Calculated properties

crystal	symmetry	case	theory	remark	result	lab value
Cs$_2$PtH$_4$ (cesium platinum hydride)	P4$_2$/mnm, no. 136	(100) slab, film 6.1 angstroms in thickness	GGA-PBEsol	-	specific surface energy 0.17 J/m^2	-
HgCd$_4$S$_2$Se$_3$	R3m, no. 160	-	HSE12	-	calculated energy gap 1.27 eV	-
Mg$_3$CuAl$_3$Ge$_2$ (magnesium copper aluminum germanide)	P31m, no. 157	Bi$_{\mathrm{Ge}}$ defect, 1/6 substitution	HISS	-	density of states within about 0.4 eV of the Fermi energy 0.220 states/eV per atom	-
Nb$_2$Se (niobium selenide)	P4/nmm, no. 129	free-standing 2D crystal, 3-layer stack	r2SCAN+D3(BJ)	-	work function φ 4.01 eV	-
MnFe$_6$Al$_5$ intermetallic	Cmmm, no. 65	-	SevenNet-l3i5 (machine-learned potential)	-	mean atomic volume 11.8 Å³/atom	-
Ni2Si	Pnma	Pt substituting for Ni (site 1 of 2), 1 in 16	GGA-PBEsol	-	density of states within about 0.4 eV of the Fermi energy 0.407 states/eV per atom	-
Ta$_2$WMo intermetallic	P4/mmm, no. 123	-	BEEF-vdW	-	calculated energy gap 0.00 eV	-
Mn2Sn3O8	C2/m	(110) surface, 10.5 Å film	WC	doubtful: it includes the strain energy of another functional's geometry	specific surface energy 1.06 J/m^2	-
ScPt$_2$In intermetallic	Fm$\bar{3}$m, no. 225	(110) slab, film 4.6 angstroms in thickness	r²SCAN	doubtful	density of states within about 0.2 eV of the Fermi energy 0.522 states/eV per atom	-
Zn$_7$S$_5$Te$_2$	Cm, no. 8	V$_{\mathrm{Zn}}^{0}$ defect (site 3 of 7), supercell size: 28 atoms	r2SCAN+D4	doubtful: the moment doesn't fit the electron count, so bands are partly filled on this k-mesh	net spin magnetic moment per cell 1.221 μB; largest local spin magnetic moment μ$_{spin}$ 0.304 μB	-
Rb2HgC4N4	Fd-3m	P substituting for C, 1 in 16	vdW-DF-cx	-	net spin magnetic moment per cell 1 μB; largest local spin magnetic moment μ$_{spin}$ 0.386 μB	-
Co$_2$Pd$_2$Ni$_3$ intermetallic	Imm2, no. 44	-	LDA	-	density of states within about 0.2 eV of the Fermi energy 1.167 states/eV per atom; electron spin polarization in an energy window around E$_F$ -74.59 %; largest local spin magnetic moment μ$_{spin}$ 1.790 μB	-
Co$_2$AuCuN (cobalt gold copper nitride)	P4/mmm, no. 123	-	HSE	-	calculated energy gap 0.00 eV	-
Ca$_2$MnTaO$_6$ (calcium manganese tantalum oxide)	P2$_1$/m, no. 11	-	GGA-PBEsol	-	net spin moment 0.40 μB per atom	-
SrCu$_3$ intermetallic	C2/m, no. 12	V$_{\mathrm{Cu}}^{0}$ defect (site 4 of 4), supercell size: 36 atoms	BEEF-vdW	-	density of states within about 0.4 eV of the Fermi energy 0.449 states/eV per atom	-
Cs3CoCl5	I4/mcm	-	DD-RSH-CAM	-	calculated largest gap near E$_F$ 7.819 eV; calculated energy gap between occupied and unoccupied states 7.819 eV; largest local spin magnetic moment μ$_{spin}$ 2.786 μB	ordered moment = 3.2 μB (tetragonal, for Co, neutron diffraction)